DFT results

Measurements on TiGe2 (Fddd) find a density of 6.69 g/cm³ (TiSi2 type, X-ray).
Task: estimate the r2SCAN result for C54 TiGe$_{2}$ (Fddd).
Answer: density 6.76 g/cm³, energy above competing phases 48 meV/atom, cohesive energy 4.54 eV/atom and states at Fermi level 0.33 per eV per atom

Q: What does r2SCAN give for ZrNiAu (I4mm)?
A: The density is 11.60 g/cm³, the energy above competing phases is 39 meV/atom, the cohesive energy is 5.11 eV/atom and the states at Fermi level is 0.39 per eV per atom.

Q: What does r2SCAN give for monoclinic Cs3ErTe3 (C2/m)?
A: The density is 4.20 g/cm³ and the energy above competing phases is 17 meV/atom.

Q: What does r2SCAN give for V2Sb (I4/mmm) (no spin)?
A: The density is 7.16 g/cm³, the cohesive energy is 4.15 eV/atom and the states at Fermi level is 0.47 per eV per atom.